beta-Ga2O3 [C2/m], Fe(Ga)–Ge(Ga) complex, charge +1, spin 5/2, on the Ga site with 4 O at a mean 1.84 Å and the Ga site with 6 O at a mean 2.00 Å, about C1 symmetry, nucleus: Fe with 6 O at 1.93 to 2.22 Å, part of the defect and with the most spin by DD-PBE0 on HSE06 geometries (remark: transition-metal guests' couplings missed their lab check; the orbital term is left out, and may be large) -> isotropic hyperfine constant a of iron-57 -21.0 MHz, ⁵⁷Fe dipolar hyperfine parameter A_dip (A∥ = A_iso + 2A_dip) 0.11 MHz